Calculated properties

When tetragonal Ni6GeTe2 (space group I4mm) is calculated with r2SCAN, the B0 is 124 GPa.
We ran HSE12s on a (10-11)-oriented surface of trigonal Nb10Ge7 (space group P-31m) (8.4 Å slab) and found that its WF is 3.9 eV.
When Na2Li2MgZnTe4 (space group Cm) is calculated with PET-MAD-S 1.6+D3(BJ) (machine-learned potential), the atomic volume is 26 Å^3/atom.
When monoclinic Ba2N6BrCl (space group Pm) is calculated with MACE-MPA-0 (machine-learned potential), the B0 is 43 GPa.
We ran r2SCAN on monoclinic RuBi2O6 (space group C2/m) and found that its lattice parameter a is 15.90 Å, its unit cell dimension b is 3.783 Å and its unit cell dimension c is 8.046 Å.
We ran HISS on a neutral Ru-on-Ti antisite (site 3 of 3) in Ti3Ta2NbRu6 (space group P4mm) (24-atom cell) and found that its near-Fermi-level density of states (DOS, window half-width ≈ 0.4 eV) is 0.440 states/eV per atom.
When a neutral Ir-on-W antisite in cubic WIr7 (space group Fm-3m) (W-rich limit, 32-atom supercell) is calculated with PBEsol, the formation enthalpy is 1.5 eV.
When an I-for-Te substitution (3-fold site) in triclinic Cs2BaCd2Te4 (space group P-1) (substitution level 1/12) is calculated with PET-OMat-S (machine-learned potential), the substitutional energy is 0.1 eV.
We ran r2SCAN on a neutral Si vacancy in Pd5SnSi (space group P4/mmm) (28-atom cell) and found that its avg. 1NN radial relaxation around the defect (+ outward, − inward) is -0.022 Å and its largest atomic shift in the host crystal is 0.022 Å.
We ran PBEsol on tetragonal La2Cu3ZnAl4 (space group P-4m2) and found that its near-Fermi-level density of states (DOS, window half-width ≈ 0.4 eV) is 0.596 states/eV per atom.
When a neutral Mn-on-Au antisite (site 2 of 3) in orthorhombic MnAu5Cu2 (space group Pbam) (supercell size: 32 atoms) is calculated with r2SCAN, the avg. 1NN radial relaxation around the defect (+ outward, − inward) is -0.030 Å and the largest atomic shift in the host crystal is 0.107 Å.
We ran PET-OMat-S (machine-learned potential) on a neutral Cu vacancy (next to 8 Cu and 2 Zn) in YCu11Zn (space group P-1) (26-atom cell, from the pure elements) and found that its formation enthalpy is 0.9 eV.
When a neutral Cl vacancy in PbFCl-type CaHCl (supercell size: 48 atoms) is calculated with vdW-DF2, the M_tot per cell is 1 Bohr magnetons and the max. atomic spin moment ms is 0.042 Bohr magnetons.
We ran EAM (force field) on triclinic Ta12MoW5 (space group P-1) (dopants on nearby sites) and found that its pairwise interaction energy ΔE_int (positive = repulsive) is -0.010 eV.
We ran r²SCAN+rVV10 on an As-for-Te substitution (site 2 of 2) in hexagonal WMo2Se2Te4 (space group P-6m2) (substitution level 1/16) and found that its substitutional energy is 0.7 eV.
When a neutral S-on-Te antisite (next to 2 Nb and 1 W) in a sheet of NbWS2Te2 (supercell size: 36 atoms) is calculated with PBEsol (remark: doubtful), the WF is 5.0 eV.